First-principles data

Formula, Space group, System, Method, Computed band gap [eV]
Bi3 Ga1 S3 Te3, "Pm, No. 6", -1.2% biaxial strain parallel to (001), GW (G0W0@r2SCAN), 1.11